Computed values

orthorhombic Al2AsGaP2 in Imm2, no. 44 by DFT (PBE) (remark: doubtful: it includes the strain energy of another functional's geometry) → formation energy -0.51 eV/atom